Computed values

With r2SCAN, we obtain for cubic copper germanide (Cu$_{15}$Ge$_{4}$) [I$\bar{4}$3d] a Cu 3d contribution to N(E$_{F}$) in states per eV per Cu atom of 0.072, a Ge 4s contribution to N(E$_{F}$) in states per eV per Ge atom of 0.039 and a Ge 4p contribution to N(E$_{F}$) in states per eV per Ge atom of 0.31.